Computed values

HSE06 run on TlLaSe2O6 (C2/c, #15) finished: computed band gap = 4.9 eV